Simulation summary

substitutional H at the Rh site 0.2 Å below the Al/Rh-terminated RhAl(110) surface, H at the vacancy edge, cost of creating the vacancy included / rev-vdW-DF2 (remark: this method missed its lab check on pure metals) / E_subst(H_Rh) relative to ½ H2(g) and Rh(s) 1.21 eV / segregation energy relative to the equivalent site 4.3 Å below the surface (negative if this site is favored) -1.49 eV
single Zr-for-Mo substitution 1.7 Å deep in the Si-terminated (10-11) slab of hexagonal MoSi2 / BEEF-vdW on rescaled rev-vdW-DF2 geometries (remark: the same calculation in rev-vdW-DF2 missed its lab check on pure metals) / substitution energy of Zr for Mo relative to bulk Zr and bulk Mo -0.47 eV / segregation energy relative to the equivalent site 4.6 Å below the surface (negative if this site is favored) -0.73 eV
W in place of one Si atom 4.6 Å below the Si/Ti-terminated C54-TiSi2(131) surface, axes a < b < c / r2SCAN+rVV10 on rescaled rev-vdW-DF2 geometries (remark: the same calculation in rev-vdW-DF2 missed its lab check on pure metals) / substitution energy of W for Si relative to bulk W and bulk Si 2.10 eV
Cu in place of one Ti atom 0.2 Å below the Si/Ti-terminated Ti5Si3(0001) surface / rev-vdW-DF2 (remark: this method missed its lab check on pure metals) / substitution energy of Cu for Ti relative to bulk Cu and bulk Ti 0.61 eV / segregation energy relative to the equivalent site 5.1 Å below the surface (negative if this site is favored) -1.28 eV
Nb in place of one Ir atom 0.8 Å below the Si-terminated IrSi(011) surface, axes b < a < c / r2SCAN+rVV10 on rescaled rev-vdW-DF2 geometries (remark: the same calculation in rev-vdW-DF2 missed its lab check on pure metals) / substitution energy of Nb for Ir relative to bulk Nb and bulk Ir 0.93 eV / segregation energy relative to the equivalent site 3.5 Å below the surface (negative if this site is favored) 0.17 eV
single Pt-for-N substitution in the top atomic plane of a TiN(100) slab, Pt displaced from the lattice site after relaxation / BEEF-vdW on rescaled rev-vdW-DF2 geometries (remark: the same calculation in rev-vdW-DF2 missed its lab check on pure metals) / defect formation energy of substitutional Pt at N site, referenced to elemental solid Pt and gaseous NH3 minus 3/2 H2 1.08 eV / segregation energy relative to the equivalent site 4.3 Å below the surface (negative if this site is favored) -5.01 eV
Mo(111) with one Mo atom 5.2 Å below the surface replaced by Rh / r2SCAN+rVV10 on rescaled rev-vdW-DF2 geometries (remark: the same calculation in rev-vdW-DF2 missed its lab check on pure metals) / substitution energy of Rh for Mo relative to bulk Rh and bulk Mo 0.71 eV